Simulation summary

At the r²SCAN level, BaSrAsI in R3m (remark: without LO-TO splitting) shows a highest Γ-point phonon frequency of 148 cm⁻¹.
According to LDA, ordered CaHf0.5Zr0.5SbP in P2/m (remark: doubtful: it includes the strain energy of another functional's geometry) has a heat of formation of -0.96 eV atom⁻¹.
According to SCAN+rVV10, ZrAl2Si in Cmcm has an atomic volume of 16.5 Å³ per atom.
According to GGA-PBEsol, monoclinic hafnium oxide in P2_1/c (+2.25% shear, axes [001] and [010]) has an energy relative to the unstrained structure of 1.776 meV per atom and a stress in shear of 2.209 GPa.
At the TPSS level, Ag2InSn3 in Fmm2 (remark: doubtful: it includes the strain energy of another functional's geometry) shows a heat of formation of -0.05 eV atom⁻¹.
At the r2SCAN+D3(BJ) level, VZr2Se3S3 in P1 shows a net spin moment of 0.11 μB/atom.
According to LAK, LaAlBr6 in Fm-3m has a heat of formation of -1.72 eV atom⁻¹.
At the PET-OMAD-S (machine-learned potential) level, TaNb2B6 in R-3m shows an elastic stiffness constant C44 of 221.7 GPa, a Hill-averaged Poisson ratio of 0.209, a polycrystalline longitudinal elastic wave velocity vl of 7.604 km s⁻¹, a polycrystalline shear wave velocity of 4.612 km s⁻¹ and a Debye temperature from elastic constants of 727.3 K.
According to GGA-PBEsol, rhombohedral strontium uranate has a total (electronic + ionic) dielectric constant of 20.4.
According to r²SCAN, Mg3ZnO4 in P4/nmm has an orientation-averaged phonon thermal conductivity at 300 K of 20.30 W/m·K, a lattice thermal conductivity perpendicular to the c axis at 300 K of 22.30 W/m·K, a c-axis lattice thermal conductivity at 300 K of 16.30 W/m·K and an average lattice thermal conductivity of the isotopically pure crystal at 300 K of 21.06 W/m·K.
At the r2SCAN+D3(BJ)-ATM level, TaMo5 in Cmmm shows a density of states within about 0.2 eV of the Fermi energy of 0.470 states/eV per atom.
According to r²SCAN, MgGeN2 (magnesium germanium nitride) in R3m (under biaxial strain of +2% in the (10-10) plane) has an energy relative to the unstrained structure of 8.176 meV per atom and an average in-plane stress (tensile positive) of 5.512 GPa.
According to SevenNet-0 (machine-learned potential), La6SnPbO4 in Cmmm has an atomic volume of 23.4 Å³ per atom.
According to GGA-PBEsol, SrInCuS3 in Cmcm has a theoretical bandgap of 0.58 eV.
At the r2SCAN+SOC level, K3Sc2AlSb3H3 in R3 shows a heat of formation of -0.55 eV atom⁻¹.
At the SevenNet-l3i5 (machine-learned potential) level, LaScCN2O2 in P3m1 shows an atomic volume of 14.3 Å³ per atom.
At the r²SCAN level, Y2PdTe in R3m shows a ρ0λ within the basal plane of 38.32 10⁻¹⁶ Ω m² and a (ρλ)_c of 53.62 10⁻¹⁶ Ω m².
At the r²SCAN level, SrSnSe2 in P4/mmm shows an atomic volume of 29.3 Å³ per atom.
At the r²SCAN level, Cs2MgH4 in I4/mmm (+0.8% uniaxial strain along [100]) (remark: without LO-TO splitting) shows a highest Γ-point phonon frequency of 1053 cm⁻¹.
At the GGA-PBEsol level, Sc2NiZn3 in R-3m shows a density of states within about 0.2 eV of the Fermi energy of 0.724 states/eV per atom, a shear modulus (VRH average) of 54.23 GPa, an isotropic Young's modulus in the Voigt–Reuss–Hill (VRH) scheme of 139.3 GPa, an elastic stiffness constant C11 of 173.6 GPa, an elastic stiffness constant C12 of 80.93 GPa and an elastic stiffness constant C13 of 67.07 GPa.
At the PBEsol+DMFT level, PtPd in Pmmn shows a maximum long-time d-shell magnetic moment in the paramagnetic phase of 0.085 μ_B, a largest equal-time local magnetic moment of any d shell of 0.756 μ_B and a quasiparticle mass renormalisation of 1.061.
According to r2SCAN-L, Z-phase TaCrN in P4/nmm has a density of states within about 0.2 eV of the Fermi energy of 0.365 states/eV per atom.
At the LDA (VWN) level, ordered Fe3Sn0.5Ge0.5 in P4/mmm shows a net spin moment of 1.61 μB/atom.
According to GGA-PBEsol, LaRuIrB2 in I-4m2 has a lowest zone-center optical phonon frequency (negative if imaginary) of 91.74 cm⁻¹, a phonon-limited in-plane resistivity ρab at 300 K of 21.86 micro-ohm cm, a phonon-limited resistivity along the c axis at 300 K of 25.81 micro-ohm cm, an electron-phonon coupling parameter of 0.203 and a 300 K electron mean free path of 13.99 nm.